DFT results

HISS predicts that an O vacancy with one H inside, in amorphous InGaO (cation ratio In:Ga = 3:1) (site average) (remark: a learned potential made the glass; not checked against measurements) has a reaction energy of H₂ gas with the vacancy to fill it, per H atom, charge 0 empty and +1 filled, Fermi level at the conduction band edge (CBM), negative if favorable of -0.39 eV and a reaction energy of H₂ gas with the vacancy to fill it, per H atom, charge +2 empty and +1 filled, Fermi level at the conduction band edge (CBM), negative if favorable of -0.41 eV.
DD-PBE0 predicts that an O vacancy with one H inside, in amorphous InZnO (cation ratio In:Zn = 2:1) (site average) (remark: a learned potential made the glass; not checked against measurements) has a reaction energy of H₂ gas with the vacancy to fill it, per H atom, charge 0 empty and +1 filled, Fermi level at the conduction band edge (CBM), negative if favorable of -0.37 eV and a reaction energy of H₂ gas with the vacancy to fill it, per H atom, charge +2 empty and +1 filled, Fermi level at the conduction band edge (CBM), negative if favorable of -0.16 eV.
DD-PBE0 predicts that an O vacancy holding one H in amorphous In-Ga-Zn oxide (In:Ga:Zn = 1:3:6) (mean over sites) (remark: a learned potential made the glass; not checked against measurements) has a reaction energy of H₂ gas with the vacancy to fill it, per H atom, charge 0 empty and +1 filled, Fermi level at the conduction band edge (CBM), negative if favorable of 0.10 eV and a reaction energy of H₂ gas with the vacancy to fill it, per H atom, charge +2 empty and +1 filled, Fermi level at the conduction band edge (CBM), negative if favorable of -1.14 eV.
HSE06 gives an O vacancy with one H inside, in amorphous InGaO (cation ratio In:Ga = 1:1) (5-site average, local environment 3 In + 1 Ga) (remark: a learned potential made the glass; not checked against measurements) a reaction energy of H₂ gas with the vacancy to fill it, per H atom, charge 0 empty and +1 filled, Fermi level at the conduction band edge (CBM), negative if favorable of -0.40 eV and a reaction energy of H₂ gas with the vacancy to fill it, per H atom, charge +2 empty and +1 filled, Fermi level at the conduction band edge (CBM), negative if favorable of -0.47 eV.
HSE06 (relaxed in HSE06) predicts that two H at a single O vacancy site in amorphous In Ga Zn oxide with In, Ga and Zn in the atomic ratio 3:2:1 (site average) (remark: a learned potential made the glass; not checked against measurements) has a reaction energy of H₂ gas with the vacancy to fill it, per H atom, charge 0 empty and 0 filled, Fermi level at the conduction band edge (CBM), negative if favorable of 0.15 eV and a reaction energy of H₂ gas with the vacancy to fill it, per H atom, charge +2 empty and 0 filled, Fermi level at the conduction band edge (CBM), negative if favorable of 0.18 eV.
HSE06 (relaxed in HSE06) gives V_O + 1H defect complex in low-density a-InGaZnO₄, ρ = 5.53 g cm⁻³ (site average) (remark: a learned potential made the glass; not checked against measurements) a reaction energy of H₂ gas with the vacancy to fill it, per H atom, charge 0 empty and +1 filled, Fermi level at the conduction band edge (CBM), negative if favorable of -0.16 eV and a reaction energy of H₂ gas with the vacancy to fill it, per H atom, charge +2 empty and +1 filled, Fermi level at the conduction band edge (CBM), negative if favorable of -0.65 eV.
DD-PBE0 gives two H at a single O vacancy site in amorphous In Ga Zn oxide with In, Ga and Zn in the atomic ratio 1:4:1 (site average) (remark: a learned potential made the glass; not checked against measurements) a reaction energy of H₂ gas with the vacancy to fill it, per H atom, charge 0 empty and 0 filled, Fermi level at the conduction band edge (CBM), negative if favorable of 0.12 eV and a reaction energy of H₂ gas with the vacancy to fill it, per H atom, charge +2 empty and 0 filled, Fermi level at the conduction band edge (CBM), negative if favorable of -0.61 eV.
HSE06 predicts that an O vacancy holding one H in amorphous In-Ga-Zn oxide (In:Ga:Zn = 2:1:2) (mean over sites) (remark: a learned potential made the glass; not checked against measurements) has a reaction energy of H₂ gas with the vacancy to fill it, per H atom, charge 0 empty and +1 filled, Fermi level at the conduction band edge (CBM), negative if favorable of -0.54 eV and a reaction energy of H₂ gas with the vacancy to fill it, per H atom, charge +2 empty and +1 filled, Fermi level at the conduction band edge (CBM), negative if favorable of -0.58 eV.
DD-PBE0 predicts that an O vacancy holding one H in amorphous In-Ga-Zn oxide (In:Ga:Zn = 1:3:2) (mean over sites) (remark: a learned potential made the glass; not checked against measurements) has a reaction energy of H₂ gas with the vacancy to fill it, per H atom, charge 0 empty and +1 filled, Fermi level at the conduction band edge (CBM), negative if favorable of 0.46 eV and a reaction energy of H₂ gas with the vacancy to fill it, per H atom, charge +2 empty and +1 filled, Fermi level at the conduction band edge (CBM), negative if favorable of -1.26 eV.
HSE06 predicts that an O vacancy holding one H in amorphous In-Ga-Zn oxide (In:Ga:Zn = 5:1:3) (mean over sites) (remark: a learned potential made the glass; not checked against measurements) has a reaction energy of H₂ gas with the vacancy to fill it, per H atom, charge 0 empty and +1 filled, Fermi level at the conduction band edge (CBM), negative if favorable of -0.58 eV and a reaction energy of H₂ gas with the vacancy to fill it, per H atom, charge +2 empty and +1 filled, Fermi level at the conduction band edge (CBM), negative if favorable of -0.13 eV.
HSE06 gives one H substituting for O in amorphous In-Ga-Zn oxide (In:Ga:Zn = 1:1:2) (site average) (remark: a learned potential made the glass; not checked against measurements) a reaction energy of H₂ gas with the vacancy to fill it, per H atom, charge 0 empty and +1 filled, Fermi level at the conduction band edge (CBM), negative if favorable of -0.20 eV and a reaction energy of H₂ gas with the vacancy to fill it, per H atom, charge +2 empty and +1 filled, Fermi level at the conduction band edge (CBM), negative if favorable of -0.56 eV.